DFT results

Calculations on CaYMg14 [P4/mmm] with r2SCAN meta-GGA yield a real part of the dielectric function at 633 nm of -22 and an ε_2 at 633 nm of 14.